Simulation summary

Compound & Space group & Case & Functional & Remark & Surface energy per unit area [J/m²] \\
\hline
monoclinic Sm3Co2Ge4 (samarium cobalt germanide) & C2/m & (100) facet & DFT-r2SCAN & - & 1.2 \\
Hg2BeTe3 & Imm2 & (312) surface & DFT-r2SCAN & - & 0.2 \\
spinel Rh2ZnO4(111) surface & - & - & DFT-r2SCAN & may be polar & 1.8 \\
orthorhombic intermetallic Sc3Ni3Al(130) surface & Cmcm & no spin & DFT-r2SCAN & - & 1.6 \\